DFT results

[LDA] HfTiSi4 (C2/m), (001) surface, 12.8 Å film: mean density of states in a window of roughly ±0.2 eV centred on EF = 0.330 states/eV per atom
[PBEsol] ZrTiN₂(110) slab (P4/mmm, No. 123), film 11.1 angstroms in thickness: mean density of states in a window of roughly ±0.2 eV centred on EF = 0.398 states/eV per atom
[WC] L12 AuAg3 (Pm-3m), (111) surface, 4.8 Å film (remark: doubtful): mean density of states in a window of roughly ±0.2 eV centred on EF = 0.268 states/eV per atom
[PBE] AuIn₂Sn₂(001) slab (C2/m, No. 12), film 19.1 angstroms in thickness (remark: doubtful): mean density of states in a window of roughly ±0.2 eV centred on EF = 0.497 states/eV per atom
[PBEsol] AuGa (Pnma, No. 62): mean density of states in a window of roughly ±0.2 eV centred on EF = 0.228 states/eV per atom
[PBEsol] Hf₄TiC₅(100) slab (C2/m, No. 12), film 9.3 angstroms in thickness: mean density of states in a window of roughly ±0.2 eV centred on EF = 0.500 states/eV per atom
[optB88-vdW] Ca₂CuO₃(001) slab (Immm, No. 71), film 12.0 angstroms in thickness (remark: doubtful): mean density of states in a window of roughly ±0.2 eV centred on EF = 0.117 states/eV per atom
[r2SCAN+D3(BJ)-ATM] WVS4 (C2/m), sheet, 2 layers: mean density of states in a window of roughly ±0.2 eV centred on EF = 0.435 states/eV per atom
[PBEsol] T′-phase La₂CuO₄(100) slab, film 9.9 angstroms in thickness: mean density of states in a window of roughly ±0.2 eV centred on EF = 0.212 states/eV per atom
[PBEsol] TaW₂Ge₂Si₄ (Cm, No. 8): mean density of states in a window of roughly ±0.2 eV centred on EF = 0.284 states/eV per atom
[PBEsol] NbVN₂(112̄0) slab (P3m1, No. 156), film 4.6 angstroms in thickness: mean density of states in a window of roughly ±0.2 eV centred on EF = 0.488 states/eV per atom
[PBEsol] TaC (F-43m), (110) surface, 5.1 Å film (remark: doubtful): mean density of states in a window of roughly ±0.2 eV centred on EF = 0.268 states/eV per atom